First-principles data

MACE-MPA-0 (machine-learned potential) run on intermetallic TiPd₂ (I4/mmm) finished: average volume per atom = 15.7 A^3/atom
DFT (PBEsol) run on C4 Li3 N4 Na1 (Pm) finished: average volume per atom = 19.4 A^3/atom
hybrid DFT (HSE06) run on intermetallic CaAg₆In₆ (C2/m) finished: electronic density of states near the Fermi level (within about 0.4 eV) = 0.288 states/eV per atom
DFT (r2SCAN) run on K3NiO2 (P41212), neutral Ni vacancy, 24-atom cell finished: net magnetic moment of the simulation cell (spin only) = 4 μ_B, maximum atom-resolved spin moment = 1.039 μ_B
DFT (r2SCAN) run on CsFeMo₂O₈ (cesium iron molybdenum oxide) (P-3), Liᵢ×, 36-atom cell (remark: not the ground state) finished: net magnetic moment of the simulation cell (spin only) = 14 μ_B, maximum atom-resolved spin moment = 3.977 μ_B
DFT (r2SCAN) run on PtCu3 (Pm-3m), Li substituting for Pt, 1 in 8 finished: a = 3.675 Å, mean dopant-site bond length (CN = 12) = 2.576 Å, change in cell volume per atom = -0.698 %
DFT (PBEsol) run on Mg2Au4Sn (C2/m), Ga substituting for Au (next to 8 Au and 6 Mg), 1 in 24 finished: a = 8.164 Å, b-axis length = 4.606 Å, length of lattice vector c = 14.37 Å, mean dopant-site bond length (CN = 14) = 2.976 Å, change in cell volume per atom = -0.225 %
hybrid DFT (HSE06) run on Hg1 S1 Se2 Zn2 (Cm) finished: calculated bandgap energy = 1.41 eV
DFT (PBEsol) run on intermetallic VCo₅Cu₂ (I4/mmm) (remark: doubtful) finished: electronic density of states near the Fermi level (within about 0.4 eV) = 1.267 states/eV per atom, spin polarization near the Fermi level = -42.55 %, maximum atom-resolved spin moment = 1.147 μ_B
HSEsol run on SrCaGe (strontium calcium germanide) (F-43m), (110) face, 13.0 Å film finished: ionization potential (IP) = 3.32 eV
r2SCAN+SOC run on ScPdGa (P-6m2), (11-20) surface, 6.5 Å film finished: work function φ = 4.38 eV
DFT (LDA) run on Sr₃Si₅ (strontium silicide) (P31m) finished: electronic density of states near the Fermi level (within about 0.4 eV) = 0.337 states/eV per atom